Computed values

DFT-PBEsol predicts that W₂GeSi₃(010) (space group Amm2) (film thickness 6.9 Å) has an average nearest-neighbour interatomic distance of 2.533 Å, a slab thickness d between the centres of the outermost atoms of 5.058 Å and a minimum nearest-neighbour distance of 2.467 Å.
HSE06@PBE gives a neutral H interstitial in wurtzite germanium carbide (space group P6₃mc) (supercell of 48 atoms) a computed maximum gap around the Fermi energy of 1.730 eV, a computed gap between the highest occupied and lowest unoccupied levels of 0.766 eV, a total magnetic moment per cell of 1 μ_B and a highest spin magnetic moment among all atomic sites of 0.162 μ_B.